{"compound": "Ga4Si", "space_group": "I4/m", "method": "LDA", "E_form [eV/atom]": 0.2}
{"compound": "Li6NI3", "space_group": "#164", "method": "PBEsol", "remark": "without LO-TO splitting", "maximum zone-center phonon frequency (no LO-TO splitting) [1/cm]": 696}